formula  space group  system  method  result  experimental value
MgMnSe2  P-4m2  -  PET-OMat-S (machine-learned potential)  formation energy from the elements -0.8 eV atom⁻¹  -
Zn2Hg2Se3Te  Pm, #6  -  PBEsol  formation energy from the elements -0.3 eV atom⁻¹  -
InB3N4  P-43m, #215  -  revPBE  electron effective mass m* 0.86 mₑ  -
SiGe3  P3m1, #156  biaxial ε_∥ = +1%, (0001) plane  PBEsol  unit cell dimension a 3.987 Å; unit-cell parameter c 19.48 Å; volumetric mass density 4.569 g/cc; average distance from each atom to its closest neighbor 2.428 Å; shortest center-to-vertex distance in the Ge coordination polyhedron 2.411 Å; distance from germanium to the furthest atom in its first coordination sphere 2.470 Å  -
Ba3ZrTi2O9 (barium zirconium titanium oxide)  P4mm, #99  biaxial ε_∥ = -2%, (001) plane  SevenNet-l3i5 (machine-learned potential)  volume 14 Å³ per atom  -
Na-Mn-Bi compound NaMnBi  P4/nmm, #129  biaxial ε_∥ = -1.5%, (110) plane  LDA  highest spin magnetic moment among all atomic sites 3.689 μ_B  unstrained NaMnBi (PbFCl type, P4/nmm): ordered moment 4.58 μB (for Mn, extrapolated to 0 K)
B2NP  P-6m2, #187  -  rev-vdW-DF2  volumetric mass density 2.269 g/cc; average distance from each atom to its closest neighbor 1.687 Å; unit cell dimension a 2.921 Å; unit-cell parameter c 6.594 Å; average distance from the B site to its 3 nearest neighbors 1.687 Å  -
MgHgZn2O4 (magnesium mercury zinc oxide)  P3m1, #156  shear strain of +6.75% between the [0001] and [1-100] directions  PET-OMAD-S (machine-learned potential)  lowest q = 0 optical phonon frequency ν_opt (minus sign if imaginary) 33.51 cm-1  -